First-principles data

When triclinic RbMgAsBrCl₅ (space group No. 1) is calculated with HSE06, the computed E_gap is 4.4 eV.

We ran PET-OMat-S (machine-learned potential) on orthorhombic Ti₅Nb (space group No. 65) and found that its V/N is 17 Å³/atom.